According to HSE03, MgMnNi4Au2N2 (I4/mmm) (-2% biaxial strain in the (100) plane) (remark: not the ground state; doubtful) has an energy relative to the unstrained structure of 8.823 meV per atom and a ⟨σ<sub>∥</sub>⟩ (tension positive) of -5.930 GPa. At the MS-PBEl level, GaNbPt (#216) (+1% uniaxial strain along [001]) shows an energy relative to the unstrained structure of 0.654 meV per atom and a uniaxial tensile stress (negative in compression) of 1.241 GPa. According to DFT (r2SCAN), Al3PAsSb (C222) (-2% uniaxial strain along [010]) has an energy relative to the unstrained structure of 2.207 meV per atom and a uniaxial tensile stress (negative in compression) of -1.430 GPa. According to r2SCAN+SOC, Au2AgIn2Sn (P-4m2) (-1.5% biaxial strain in the (001) plane) (remark: doubtful) has an energy relative to the unstrained structure of 1.218 meV per atom. According to PET-MAD-S 1.6 (machine-learned potential), zinc silicon nitride (ZnSiN<sub>2</sub>) (#166) (+2.4% uniaxial strain along [0001], other dimensions held) has an energy relative to the unstrained structure of 7.811 meV per atom and a uniaxial tensile stress (negative in compression) of 12.13 GPa. At the DFT (r2SCAN) level, AlInSb<sub>2</sub> (#156) (+1.5% biaxial strain in the (11-20) plane) shows an energy relative to the unstrained structure of 4.519 meV per atom and a ⟨σ<sub>∥</sub>⟩ (tension positive) of 1.480 GPa. At the rigid-ion Morse (force field) level, ilmenite-type MgGeO3 (R-3) (+1% uniaxial strain along [0001], other dimensions held) shows an energy relative to the unstrained structure of 0.927 meV per atom and a uniaxial tensile stress (negative in compression) of 2.956 GPa. According to rVV10, Br<sub>4</sub>I<sub>2</sub>NbO<sub>2</sub>Ta (#8) (+1.6% uniaxial strain along [001]) has an energy relative to the unstrained structure of 0.416 meV per atom and a uniaxial tensile stress (negative in compression) of 0.299 GPa. At the PET-MAD-S 1.6+D3(BJ) (machine-learned potential) level, 1T-HfS2 (P-3m1) (+0.75% biaxial strain in the (0001) plane) shows an energy relative to the unstrained structure of 1.247 meV per atom and a ⟨σ<sub>∥</sub>⟩ (tension positive) of 1.173 GPa. At the SevenNet-l3i5 (machine-learned potential) level, As<sub>6</sub>Hf<sub>4</sub>PbSn (#121) (+1.6% biaxial strain in the (100) plane, other dimensions held) shows an energy relative to the unstrained structure of 8.069 meV per atom and a ⟨σ<sub>∥</sub>⟩ (tension positive) of 3.828 GPa. According to PBEsol+D3(BJ), RbKLi2Se2 (P4mm) (-1.5% biaxial strain in the (110) plane) has an energy relative to the unstrained structure of 2.559 meV per atom and a ⟨σ<sub>∥</sub>⟩ (tension positive) of -1.196 GPa. According to DFT (r2SCAN), As<sub>3</sub>GaIn<sub>3</sub>Sb (#6) (+1.5% uniaxial strain along [001]) has an energy relative to the unstrained structure of 1.591 meV per atom and a uniaxial tensile stress (negative in compression) of 1.192 GPa. At the BEEF-vdW level, PtSe<sub>8</sub>SnZr<sub>2</sub> (#156) (+3% biaxial strain in the (0001) plane) shows an energy relative to the unstrained structure of 17.13 meV per atom and a ⟨σ<sub>∥</sub>⟩ (tension positive) of 3.192 GPa. At the PET-OMat-S (machine-learned potential) level, barium titanate (BaTiO<sub>3</sub>) (#38) (+1.5% shear strain between [001] and [010]) shows an energy relative to the unstrained structure of 0.127 meV per atom and a shearing stress of 0.191 GPa. According to SCAN+rVV10, cadmium telluride (CdTe) (+1.5% uniaxial strain along [110]) has an energy relative to the unstrained structure of 0.534 meV per atom and a uniaxial tensile stress (negative in compression) of 0.416 GPa. According to DFT-PBEsol, tetragonal zircon BiVO4 (I41/amd) (-0.8% uniaxial strain along [100]) has an energy relative to the unstrained structure of 0.494 meV per atom and a uniaxial tensile stress (negative in compression) of -1.406 GPa. According to GFN1-xTB (tight binding), AsB<sub>4</sub>P<sub>2</sub>Sb (#115) (-4.5% uniaxial strain along [001]) has an energy relative to the unstrained structure of 18.75 meV per atom and a uniaxial tensile stress (negative in compression) of -9.755 GPa. According to PET-MAD-S 1.6+D3(BJ) (machine-learned potential), α-arsenic telluride (#12) (-1% biaxial strain in the (001) plane) has an energy relative to the unstrained structure of 0.873 meV per atom and a ⟨σ<sub>∥</sub>⟩ (tension positive) of -0.480 GPa. According to GFN1-xTB (tight binding), Ag<sub>2</sub>I<sub>4</sub>Te (#87) (-0.8% biaxial strain in the (100) plane) has an energy relative to the unstrained structure of 0.441 meV per atom and a ⟨σ<sub>∥</sub>⟩ (tension positive) of -0.250 GPa. According to DFT (r2SCAN), 9R perovskite barium metasilicate (-1.5% uniaxial strain along [1-100]) has an energy relative to the unstrained structure of 2.026 meV per atom and a uniaxial tensile stress (negative in compression) of -3.692 GPa. At the DFT (r2SCAN) level, GaInSSe<sub>2</sub> (#9) (-1.5% biaxial strain in the (010) plane, other dimensions held) shows an energy relative to the unstrained structure of 2.867 meV per atom and a ⟨σ<sub>∥</sub>⟩ (tension positive) of -1.201 GPa. According to Stillinger-Weber (force field), CdHg<sub>2</sub>S<sub>4</sub>Zn (#8) (-1.5% uniaxial strain along [100]) has an energy relative to the unstrained structure of 1.302 meV per atom and a uniaxial tensile stress (negative in compression) of -1.154 GPa. At the GFN1-xTB (tight binding) level, hexagonal-diamond germanium (#194) (+2.4% biaxial strain in the (11-20) plane, other dimensions held) shows an energy relative to the unstrained structure of 13.28 meV per atom and a ⟨σ<sub>∥</sub>⟩ (tension positive) of 3.416 GPa. According to SevenNet-0 (machine-learned potential), Ag<sub>2</sub>CdTe<sub>4</sub>V (#121) (-1.5% uniaxial strain along [001], other dimensions held) has an energy relative to the unstrained structure of 1.091 meV per atom and a uniaxial tensile stress (negative in compression) of -0.720 GPa. According to DFT-PBEsol, Be<sub>2</sub>CdSe<sub>2</sub>Te<sub>4</sub>Zn<sub>3</sub> (#5) (+2% uniaxial strain along [100], other dimensions held) has an energy relative to the unstrained structure of 2.430 meV per atom and a uniaxial tensile stress (negative in compression) of 1.552 GPa. According to GFN1-xTB (tight binding), As<sub>3</sub>B<sub>7</sub>P<sub>2</sub>Sb<sub>2</sub> (#160) (+2.4% biaxial strain in the (11-20) plane) has an energy relative to the unstrained structure of 16.63 meV per atom and a ⟨σ<sub>∥</sub>⟩ (tension positive) of 7.775 GPa. According to SevenNet-0 (machine-learned potential), Fe<sub>2</sub>Nb<sub>9</sub>Ru (#12) (+1% biaxial strain in the (001) plane) has an energy relative to the unstrained structure of 1.250 meV per atom and a ⟨σ<sub>∥</sub>⟩ (tension positive) of 1.191 GPa. According to BEEF-vdW, Bi<sub>4</sub>GeTe<sub>7</sub> (#164) (+1.5% shear strain between [1-100] and [0001]) has an energy relative to the unstrained structure of 0.379 meV per atom and a shearing stress of 0.231 GPa. At the MACE-MPA-0 (machine-learned potential) level, YCo2Ge2 (I4/mmm) (-1.5% biaxial strain in the (001) plane) shows an energy relative to the unstrained structure of 4.128 meV per atom and a ⟨σ<sub>∥</sub>⟩ (tension positive) of -2.775 GPa. According to DFT-PBEsol, 15R-zinc sulfide (-3% uniaxial strain along [1-100]) has an energy relative to the unstrained structure of 5.096 meV per atom and a uniaxial tensile stress (negative in compression) of -2.776 GPa. At the DFT-PBEsol level, Mg<sub>2</sub>O<sub>3</sub>Zn (#129) (+1.5% uniaxial strain along [100]) shows an energy relative to the unstrained structure of 1.648 meV per atom and a uniaxial tensile stress (negative in compression) of 3.876 GPa. At the MACE-MPA-0 (machine-learned potential) level, Y2ScInN4 (P4/mmm) (+1.5% biaxial strain in the (001) plane) shows an energy relative to the unstrained structure of 6.076 meV per atom and a ⟨σ<sub>∥</sub>⟩ (tension positive) of 4.559 GPa.